Simulation summary

## amorphous indium gallium zinc oxide with an atomic ratio of In:Ga:Zn = 5:1:3, O atom (bonded to 2 In and 2 Zn; 3.39 Å from the defect) at an O vacancy holding two H (charge 0; as two H on metals; the missing O was bonded to 2 In, 1 Ga and 1 Zn; nearest metals Zn at 2.1 Å, Ga at 2.1 Å, In at 2.2 Å, In at 2.3 Å and In at 3.4 Å)
HSE06 on r2SCAN geometries results
remark: such values missed their lab check; a learned potential made the glass
¹⁷O QCC (C_Q): -2.10 MHz

## the gas-phase abstraction Si(CH3)3(N(CH3)2) + Br → Si(CH3)3(N(CH2)(CH3)) + HBr
ωB97X-D3(BJ) results
molar reaction entropy Δ_rS at T = 298 K and p = 1 bar: 33.9 J/(mol K)
ZPE correction to ΔH_rxn: -19.8 kJ mol⁻¹

## pre-reaction complex of the gas-phase ligand exchange WHCl4 + BH3 → WH2Cl3 + BH2Cl, in the doublet electronic state
ωB97X-V results
W···B separation in the additional bonding contact between the reactants: 2.38 Å
MBO of the extra W–B bond between the two reactants: 0.50
H···B separation in the additional bonding contact between the reactants: 1.31 Å
MBO of the extra H–B bond between the two reactants: 0.51
total Hirshfeld charge of the reactant 1 fragment: 0.12 e
net unpaired spin population on the atoms from the first reactant: 0.98

## bare m-HfO2(-111), band of the antisymmetric N-C stretch of CH3 bonded to N (mixed with the rock of CH3 bonded to N; one mode per cell) at the reacting site after the step SiMe3(NMe2) → SiMe3* + NMe2*, in-plane cell area of 1.3 nm²
DFT (PBEsol) results
remark: the product may have lower forms
mean length of the bonds involved in the stretch: 1.469 Å

## (0001) face of beta-Si3N4 carrying 6.0 NH2 sites and 6.0 NH sites per nm², band of the symmetric N-H stretch of weakly hydrogen-bonded NH2 bonded to Si (5 modes per cell) at the reacting site before the step N-MoF5* + N2H4 → N-MoF4(NHNH2)* + HF (earlier: MoF6 binds at N-H and loses F as HF; one surface proton had also moved), in-plane cell area of 1.5 nm²
rev-vdW-DF2 results
remark: such values missed their lab check in r2SCAN+rVV10
intensity-weighted band center in the harmonic approximation: 3410 1/cm

## polar orthorhombic (Pca21) ZrO2 with Ca on 6.25% of the cation sites and compensating vacancies on 3.12% of the O sites, (001) film at +2% biaxial strain, one quasi-random Zr30Ca2O62 cell
r2SCAN meta-GGA results
remark: not checked against measurements; the polar phase is strongly distorted
average high-frequency dielectric constant ε_∞: 4.89

## the gas-phase ion-pair formation e⁻ + SiH2(NMe2) → SiH2⁻ + NMe2⁺ (rearranged) + e⁻
PBE0-D3(BJ)//ωB97X-D3(BJ) results
remark: not checked against measurements
thermochemical threshold at 0 K: 7.72 eV

## non-crystalline In-Ga oxide of metal composition In:Ga = 1:2, Ga atom (bonded to 5 O; 3.49 Å from the defect) at an O vacancy holding one H (charge +1; as H on metal; the missing O was bonded to 2 In and 1 Ga; nearest metals Ga at 1.7 Å, In at 2.1 Å, In at 2.3 Å, Ga at 3.4 Å and Ga at 3.5 Å)
HSE06 on r2SCAN geometries results
remark: such values missed their lab check; a learned potential made the glass
gallium-71 quadrupolar coupling C_Q: 25.2 MHz

## the product complex of the gas-phase ligand exchange Rh(CH2CHCH2)(CO)2 + SiCl(CH3)3 → RhCl(CO)2 + Si(CH2CHCH2)(CH3)3, singlet
ωB97X-D3(BJ) results
Rh–C distance (bond broken in the reaction): 2.27 Å
Mayer bond order for the rhodium–carbon bond that undergoes cleavage in the reaction: 0.83
Si–Cl distance (bond broken in the reaction): 4.76 Å
Mayer bond order for the silicon–chlorine bond that undergoes cleavage in the reaction: 0.00
Rh–Cl distance (bond formed in the reaction): 2.32 Å
Mayer bond order of the Rh–Cl bond formed in the reaction: 0.76

## hydroxylated β-Ga2O3(010), with 5.8 terminal OH and 5.8 bridging OH per nm², C atom (in C4H10GaO3; bonded to 2 H, C and Ga; C-C 1.51 Å, C-Ga 1.98 Å) of the adsorbed product of the step O-GaEt2* + O3 → O-GaEt(CH2CH2-OOOH)* (earlier: GaEt3 binds at O-H and loses Et as C2H6), coverage 0.73 per nm²
r2SCAN ΔSCF on r2SCAN+rVV10 geometries results
remark: not checked against measurements; the product may have lower forms
ΔE_B(C 1s) vs. C bonded to 2 H, C and Ga in the free GaEt3 molecule: -0.39 eV
initial-state contribution to ΔE_B(C 1s) relative to C bonded to 2 H, C and Ga in gas-phase Ga(C2H5)3: 0.54 eV
final-state (screening) part of the C 1s shift (relative to C bonded to 2 H, C and Ga in gaseous GaEt3): -0.93 eV

## Ge(001)-(2×1):H, reaction BH3(g) + H* → BH2* + H2(g) (exchange with a surface group; the two bonds swap partners) at a surface Sn atom next to Ge, A = 2.56 nm² per surface cell
RPBE//r2SCAN+rVV10 results
remark: not checked against measurements; no saddle was found
E_a from the adsorbed state: 0.80 eV

## GaF3(01-12) with an extra GaF3 formula unit, reaction Ga(HCOO)3* → Ga(HCOO)3(g) at the added Ga atom (originally bonded to 6 F), surface area of 2.01 nm² per cell
r2SCAN+rVV10 results
remark: not checked against measurements; a state is an ion pair, not a neutral adsorbed molecule; a state may be metastable
E_des of the etch product: 3.55 eV

## vacuum-separated ZrO2 (001) slab containing 6 cation layers and constructed from the monoclinic structure (space group P21/c), 2 Nd_Zr and 1 V_O in a bare 2×1 cell of 54 Å², dopants in the first subsurface cation layer
r2SCAN+rVV10 results
remark: this method missed its lab check; includes a lasting rearrangement of the host; the doped film is only metastable with the dopants in the middle; includes a rearrangement of a face with the dopants in the middle
Nd dopant segregation energy from the center of the film (negative favors segregation): -0.514 eV per Nd

## non-crystalline In-Zn oxide of metal composition In:Zn = 2:1, O atom (bonded to 3 In and 1 Zn; 2.66 Å from the defect) at an O vacancy (charge +2; the missing O was bonded to 1 In and 3 Zn; nearest metals Zn at 1.9 Å, Zn at 2.3 Å, Zn at 2.4 Å, In at 2.5 Å and In at 3.3 Å)
HSE06 on r2SCAN geometries results
remark: such values missed their lab check; a learned potential made the glass
¹⁷O QCC (C_Q): 1.92 MHz

## hexagonal GaN, Be–Cd complex (Be_i–Cd_Ga), charge state +1
r2SCAN meta-GGA results
average Bader charge of 2 N atoms 3.4 Å from the defect center: -1.58 e
average Bader charge of 3 Ga atoms 3.9 Å from the defect center: 1.58 e
QTAIM charge of a single N atom 4.6 Å away from the defect centre: -1.61 e
QTAIM charge of a single Ga atom 4.8 Å away from the defect centre: 1.62 e

## α-cristobalite SiO2(101) with 2.4 OSiMe3 and 2.4 OH per nm², F atom (in a molecule with no bond to the surface; bonded to Cl; accepting an H bond from O; one of 2 alike) of intact adsorbed ClF3, coverage 0.61 per nm²
PBEsol ΔSCF on r2SCAN+rVV10 geometries results
remark: not checked against measurements; one of several forms of this termination; at best metastable, as a reacted form is lower
core-level F 1s binding-energy shift relative to F bonded to Cl in gaseous ClF3, F-Cl 1.71 Å: -2.23 eV

## GeAsSe (Pnna), interstitial Mn atom
r2SCAN+rVV10 with HSE06 band edges results
remark: a lower state may be missing
most positive stable charge state: 2 e

## amorphous indium gallium zinc oxide with an atomic ratio of In:Ga:Zn = 4:1:1, O atom (neighbours In at 2.16 Å (which has 6 O), In at 2.16 Å (6 O), In at 2.23 Å (6 O), In at 2.24 Å (6 O)), pristine, quenched model 7, 1 eV broadening, energies calibrated against the measured ZnO peak
r2SCAN with half a core hole results
remark: not checked against measurements; a learned potential made the glass
oxygen K-edge photoabsorption cross section at peak 1 of 2: 1.00 Mb
σ_peak (O K-edge, 2nd of 2 peaks): 1.00 Mb

## amorphous In-Ga-Zn oxide (In:Ga:Zn = 1:3:6), O atom (bonded to 2 Ga and 2 Zn; to 1 Ga and 2 Zn without the defect; 2.64 Å from the defect) at interstitial H (charge -1; as H on metal; nearest metals Zn at 1.6 Å, Zn at 1.8 Å, Ga at 2.5 Å, Zn at 3.1 Å and Zn at 3.3 Å)
HSE06 on r2SCAN geometries results
remark: such values missed their lab check; a learned potential made the glass; usually not the lowest form at this charge
¹⁷O QCC (C_Q): -2.36 MHz

## Ta_W defect in freestanding single-layer 2H-WSe2 at −2% biaxial strain
dielectric-dependent range-separated hybrid r2SCAN results
remark: depends on the cell's size; such values missed their lab check
acceptor ionization energy (0/−1): 0.83 eV
E_CBM - E(0/−1): 1.84 eV
ε(0/-1) − E_vac: -4.87 eV

## La,W co-doped antipolar orthorhombic Pbca Hf0.5Zr0.5O2 with 6.25% La and 3.12% W on the cation sites, relaxed lattice parameters and positions (zero stress), one Zr15Hf14La2WO64 SQS, no configurational averaging
r2SCAN+rVV10 results
effective coordination of La atoms: 6.9
mean interatomic distance from La to its bonded neighbors: 2.379 Å
effective coordination of Hf atoms: 6.7
mean interatomic distance from Hf to its bonded neighbors: 2.136 Å
effective coordination of Zr atoms: 6.8
mean interatomic distance from Zr to its bonded neighbors: 2.150 Å

## wet-etch step in which aqueous HF2⁻ and NH4⁺ together break the Si-Ge bond of the SiGe model SiH(OH)2-GeH3, associative route in 1 M pre-associated etchant with 3 extra explicit solvent waters
ωB97M-V/C-PCM//B3LYP-D4 results
remark: this method missed its lab check
Gibbs energy change ΔG for forming the prereaction complex from the separated reactants at 25 °C: 15.0 kJ mol⁻¹
ΔG_TS1 relative to the sum of the isolated reactants (Si–F bond making, T = 25 °C): 60.6 kJ mol⁻¹
relative free energy ΔG of the adduct IM1 at 25 °C (separated reactants taken as zero): 29.6 kJ mol⁻¹
ΔG_TS2 relative to the free reactants (Si-Ge breaking, T = 25 °C): 53.7 kJ mol⁻¹
Gibbs free energy of the second intermediate (bond cleaved, new group on the central atom) relative to the separated reactants at 25 °C: 23.8 kJ mol⁻¹
relative free energy of the product complex (PC) at 25 °C, with the sum of the isolated reactants set to zero: -92.9 kJ mol⁻¹

## the aqueous oxidation of the Si-H bond of Si(CH3)3-H (a cluster model of hydrogen-rich SiC or SiCO) by peracetic acid, 3 further explicit waters, etchant at 1 mol/L, one-step oxidation
ωB97M-V/SMD//B3LYP-D4 results
remark: this method missed its lab check
electronic energy change on forming the reactant complex from the isolated reactants: -27.1 kJ mol⁻¹
electronic energy of the product complex relative to the isolated reactants: -478.0 kJ mol⁻¹

## fluorinated bixbyite In2O3(111) with 3.4 F/nm², reaction In(CH3COO)* + 2 F* → In vacancy + InF2(CH3COO)(g) at a top In atom (originally bonded to 3 O and 3 F), surface area of 1.78 nm² per cell
rev-vdW-DF2//r2SCAN+rVV10 results
remark: not checked against measurements; a state may be metastable
E_des of the etch product: 4.99 eV